First-principles data

Calculations on tetragonal SrAg4Sb4 in I4/m, tetragonal with PET-OMAD-S (machine-learned potential) yield a formation energy from the elements of -0.07 eV per atom.